Calculated properties

KVS2O8 (C2/m)
functional: SOGGA
maximum site-projected spin moment: 1.864 μB

TaRhCu4 (F-43m), neutral Cu-on-Ta antisite defect (CuTa), 24-atom supercell, elemental reference states
functional: r²SCAN
formation energy: 1.92 eV

VMoSi4 (Cmme)
functional: rSCAN
remark: doubtful: it includes the strain energy of another functional's geometry
E_form: -0.42 eV atom⁻¹

SrBaCdPbTe4 (P-1)
functional: GGA-PBEsol
E_form: -0.95 eV atom⁻¹

Ca6Mg5Al (C2/m), Zn-for-Mg substitution (ZnMg) (site 1 of 3), 1 out of 10
functional: LDA
remark: doubtful: it includes the strain energy of another functional's geometry
substitutional energy: 0.04 eV

PdPtCuAl (Fmmm)
functional: r²SCAN
E_form: -0.69 eV atom⁻¹

Al4NP3 (Amm2), Pb-for-Al substitution (PbAl) (next to 4 P), 1 out of 24
functional: LDA
remark: doubtful: it includes the strain energy of another functional's geometry
substitutional energy: 2.66 eV

Mn2Fe2PdNi (Amm2)
functional: HSE
electronic density of states near the Fermi level (within about 0.4 eV): 0.345 states/eV per atom
spin polarisation near the Fermi level: -44.13 %
maximum site-projected spin moment: 3.790 μB

Co3Cu (R-3m)
functional: AM05
magnetization M: 1.20 μ_B/atom

MgZn5Se2Te4 (P3m1), neutral Se-on-Te antisite (site 4 of 4), 36-atom cell
functional: r²SCAN
avg. 1NN radial relaxation around the defect (+ outward, − inward): -0.134 Å
displacement d_max of the most displaced host atom: 0.141 Å

YCu2Al3 (P6/mmm), Zn-for-Al substitution (ZnAl), 1 out of 18
functional: HSE12s
electronic density of states near the Fermi level (within about 0.4 eV): 0.220 states/eV per atom

MgTi4Rh5 (P4/mmm), (110) face, 4.4-Å-thick slab
functional: GGA-PBEsol
WF: 4.28 eV

HfWZn4 (F-43m), neutral W vacancy (VW), 24-atom simulation cell
functional: LDA
remark: doubtful: the average over energy may be far from the value at the Fermi level itself, and can even change the other way
electronic density of states near the Fermi level (within about 0.4 eV): 0.572 states/eV per atom

Ga2Se2Te (I4_1md), Cr-for-Ga substitution (CrGa), 1 out of 16
functional: MS-PBEl
calculated largest gap near E_F: 0.688 eV
calculated gap between the highest occupied and lowest unoccupied levels: 0.688 eV

MgTiAu4 (Cmmm), (010) face, 8.6-Å-thick slab
functional: PBEsol+DMFT
largest long-lived d-shell local moment in the paramagnetic state: 0.636 μB
largest unscreened (instantaneous) d-shell local moment: 1.762 μB
QP mass enhancement: 1.361

Ti3SiO8 (Pm), Bi-for-Ti substitution (BiTi) (site 3 of 3), 1 out of 6
functional: GGA-PBEsol
net spin magnetic moment per cell: 1 μB
maximum site-projected spin moment: 0.148 μB

Zr3Ni4As2Sb2 (I-42m)
functional: SevenNet-0 (machine-learned potential)
bulk modulus K: 117 GPa

Pt3TeS2Se3 (Cm), sheet, 3 layers
functional: BEEF-vdW
remark: doubtful
electron affinity (EA): 4.57 eV

SrIr4In6 (I-42m), (001) face, 10.0-Å-thick slab
functional: optB88-vdW
electronic density of states near the Fermi level (within about 0.2 eV): 0.791 states/eV per atom

AgIn5, (010) slab, ca. 13 Å thick
functional: HSE
remark: doubtful
electronic density of states near the Fermi level (within about 0.2 eV): 0.373 states/eV per atom

CaNi5Al7 (C2)
functional: HISS
electronic density of states near the Fermi level (within about 0.4 eV): 0.304 states/eV per atom

MgRu2Ge2 (P4/mbm), Au-for-Ru substitution (AuRu), 1 out of 12
functional: r²SCAN
lattice parameter a: 7.199 Å
lattice constant c: 2.919 Å
average distance from the dopant site to its 6 nearest neighbors: 2.721 Å
relative change in mean atomic volume: 1.835 %

Ti3Mo2Si3C8 (P3m1), Ga-for-Si substitution (GaSi) (site 1 of 3), dopant: Ga, 16.7%
functional: LDA
electronic density of states near the Fermi level (within about 0.4 eV): 0.353 states/eV per atom

SrLaTi2O6 (I-42m)
functional: r²SCAN
lattice parameter a: 5.518 Å
lattice constant c: 7.907 Å